First-principles data

Compound; Case; Theory; Remark; Result
reaction Ru(C2H5)Cp(CO)2* → Ru(C2H5)Cp(CO)* + CO* on Ru(0001) precovered with 5.0 C2H5 per nm²; in-plane cell area 1.59 nm²; harmonic transition-state theory on rev-vdW-DF2; "this method missed its lab check on clean surfaces' barriers; the layer rearranges into a higher form than its reference, and a lower one may exist; the search may have missed a lower arrangement of the layer; may be too fast, as any rise to the separated fragments isn't counted"; "log₁₀ of the forward rate constant kf (s⁻¹) at 200 °C 6.6; log₁₀ of the forward rate constant kf (s⁻¹) at 300 °C 7.8; log₁₀ of the forward rate constant kf (s⁻¹) at 400 °C 8.6; log10 of the reactive uptake coefficient at 300 °C, excluding site blocking by the layer -3.7"
CH2CCHCCH* dissociation to CHCCHCCH* + H* at the (321) surface of molybdenum; -; harmonic transition-state theory on r2SCAN+rVV10//rev-vdW-DF2; the same calculation in rev-vdW-DF2 missed its lab check on barriers; "log₁₀ of the forward rate constant kf (s⁻¹) at 200 °C 10.3; log₁₀ of the forward rate constant kf (s⁻¹) at 300 °C 10.8; log₁₀ of the forward rate constant kf (s⁻¹) at 400 °C 11.1; log10 of the reverse rate constant in s⁻¹ at 300 °C, per site at unit coverages 4.7; log10 of the reactive sticking probability at 300 °C 0.0"